DFT results

At the BLYP level, the (0001) surface of V3Zn3Al [P63/m] (10.9 Å film) shows a calculated band gap of 0.00 eV. According to LDA, the Ir2Ti(010) surface [Cmmm] (11.8 Å film) (remark: doubtful: it includes the strain energy of another functional's geometry) has a surface energy of 3.32 J/m2.